## BiMg4Sr2Sb3 (Amm2, #38)
Hartree-Fock results
remark: doubtful: the cell and its end members may not have kept one structure
energy of mixing from SrMg2Bi2 and SrMg2Sb2 in the I4/mmm structure: 0.879 meV/atom